{"formula": "Hf3ZrN4", "sg": "Imm2", "xc": "TPSS", "DOS within ~0.2 eV of EF [states/eV per atom]": 0.246}
{"formula": "Cr1 Ge1 Nb1", "sg": "P3m1, #156", "xc": "DFT (LDA)", "DOS within ~0.2 eV of EF [states/eV per atom]": 0.724, "Fermi-surface average of vF [10⁵ m/s]": 3.421}
{"formula": "Hf1 N2 Nb1", "sg": "P-6m2, #187", "xc": "DFT-PBEsol", "DOS within ~0.2 eV of EF [states/eV per atom]": 0.337}
{"formula": "Ge1 Pd4 Si1", "sg": "P-6m2, #187", "case": "at 9 GPa", "xc": "DFT-PBE", "DOS within ~0.2 eV of EF [states/eV per atom]": 0.447}
{"formula": "Mg2GePBr3", "sg": "P4/mmm", "case": "on the lattice of Mg2SnPBr3", "xc": "PBE+D3", "remark": "doubtful", "DOS within ~0.2 eV of EF [states/eV per atom]": 0.110}
{"formula": "Si4 Ta1 W1", "sg": "Cmmm, #65", "case": "uniaxial strain ∥ [001]: -0.75%", "xc": "DFT-PBEsol", "DOS within ~0.2 eV of EF [states/eV per atom]": 0.238, "strain energy [meV per atom]": 1.127, "σ_uniaxial (tensile > 0) [GPa]": -3.337}
{"formula": "TaWSe4", "case": "sheet", "xc": "DFT-PBE", "DOS within ~0.2 eV of EF [states/eV per atom]": 0.545}
{"formula": "Ag2Hg3Cl4Br", "sg": "R3m", "xc": "DFT-PBE", "DOS within ~0.2 eV of EF [states/eV per atom]": 0.632}
{"formula": "Ge1 Ni2 Si1", "sg": "Pmn2_1, #31", "case": "[010] axis strained by +2%, remaining dimensions unchanged", "xc": "DFT-PBEsol", "DOS within ~0.2 eV of EF [states/eV per atom]": 0.298, "strain energy [meV per atom]": 3.926, "σ_uniaxial (tensile > 0) [GPa]": 4.816}
{"formula": "Ba2 O6 Ru1 Ta1", "sg": "Fm-3m, #225", "xc": "TPSS", "DOS within ~0.2 eV of EF [states/eV per atom]": 0.324, "spin polarization around the Fermi energy [%]": -91.54, "largest atomic spin magnetic moment [μ_B]": 0.750}
{"formula": "Au1 Ga1 O2", "sg": "P3m1, #156", "case": "cell parameters taken from AuAlO2", "xc": "DFT-PBE", "remark": "doubtful", "DOS within ~0.2 eV of EF [states/eV per atom]": 0.256}
{"formula": "Co3Pt2Cu3", "sg": "P4mm", "xc": "AM05", "DOS within ~0.2 eV of EF [states/eV per atom]": 0.876, "spin polarization around the Fermi energy [%]": -56.08, "largest atomic spin magnetic moment [μ_B]": 1.832}
{"formula": "alpha-diplatinum silicide", "case": "biaxially strained by +1% in the (001) plane, cell otherwise fixed", "xc": "PBEsol+SOC", "DOS within ~0.2 eV of EF [states/eV per atom]": 0.279, "Fermi-surface average of vF [10⁵ m/s]": 8.906}
{"formula": "Mn6 O1", "sg": "P-31m, #162", "xc": "DFT-PBEsol", "DOS within ~0.2 eV of EF [states/eV per atom]": 1.147}
{"formula": "Ag4In2SnSb", "sg": "Pmm2", "case": "at 3 GPa", "xc": "DFT-PBEsol", "DOS within ~0.2 eV of EF [states/eV per atom]": 0.388}
{"formula": "metallic rhodium", "sg": "P6_3/mmc, #194", "xc": "DFT-PBEsol", "DOS within ~0.2 eV of EF [states/eV per atom]": 1.479, "Fermi-surface average of vF [10⁵ m/s]": 4.150}